Compound; Functional; Remark; Result
AlGaAs (81.25% Al)/AlPSb (31.25% Sb) heterojunction (substrate: GaAs(001)); HSE06 + SOC; -; "barrier height for electrons going from the first layer to the second layer -0.245 eV; barrier height for holes going from the first layer to the second layer -0.298 eV; calculated Eg(first layer) 1.967 eV; calculated Eg(second layer) 1.424 eV"
cubic Ca3SnO (110) covered by tetragonal dicobalt boride (101); r²SCAN+rVV10 with HSE06 band edges; this method failed a lab check: a barrier's change between two metals on one substrate; "Schottky barrier height for electrons 0.72 eV; Schottky barrier height for holes -0.48 eV"
Zr2Ni/CdZnTe2 (001) interface; DFT (r2SCAN); -; areal energy density of the interface -0.07 J/m^2
tetragonal tin monoxide (001) deposited on trigonal tin diselenide (0001); r²SCAN+rVV10 with HSE06 band edges; -; "barrier height for holes going from the film to the substrate 1.22 eV; barrier height for electrons going from the substrate to the film 0.20 eV"
cubic rubidium telluride (110) deposited on orthorhombic silver copper sulfide (010); r²SCAN+rVV10; -; "work of separation 0.72 J/m^2; d_min (film–substrate) 2.52 Å; dipole potential step across the interface -2.26 eV"
trigonal barium antimonate (10-12) deposited on tetragonal Ba4Sb2O (001); r²SCAN+rVV10 with HSE06 band edges; -; "barrier height for holes going from the film to the substrate -3.83 eV; barrier height for electrons going from the substrate to the film 0.08 eV"
monoclinic yttrium tantalate (010) deposited on monoclinic indium germanate (110); r²SCAN+rVV10; -; "work of separation 2.16 J/m^2; d_min (film–substrate) 2.14 Å; dipole potential step across the interface -0.20 eV"
Fm-3m NiSi2(111) on P41212 TeO2(110); r²SCAN+rVV10 with HSE06 band edges; this method failed a lab check: a barrier's change between two metals on one substrate; "Schottky barrier height for electrons 1.76 eV; Schottky barrier height for holes 2.36 eV"
rhombohedral antimony telluride (0001) deposited on orthorhombic zinc monoantimonide (001); r²SCAN+rVV10; -; "work of separation 0.25 J/m^2; d_min (film–substrate) 2.83 Å; dipole potential step across the interface 0.02 eV"
orthorhombic perovskite sodium magnesium fluoride (001) deposited on orthorhombic lanthanum gallate (001); r²SCAN+rVV10; -; "work of separation 2.08 J/m^2; d_min (film–substrate) 1.99 Å; dipole potential step across the interface -0.30 eV"
hexagonal ZrNi3 (10-11) deposited on tetragonal zinc cyanamide (110); r²SCAN+rVV10; this method failed a lab check: work of separation; work of separation 1.94 J/m^2
InGaAs (12.5% In)/germanium heterojunction (substrate: Ge(110)); HSE06 + SOC; -; "barrier height for holes going from the first layer to the second layer -0.498 eV; calculated Eg(first layer) 1.110 eV; calculated Eg(second layer) 0.716 eV"